DFT results

We ran LDA on AlB$_{7}$Sb$_{8}$ [Imm2] (remark: doubtful: it includes the strain energy of another functional's geometry) and found that its energy of mixing ΔE$_{mix}$ (reference states: AlSb and BSb, both in space group P42/mnm) is 97.32 meV per atom.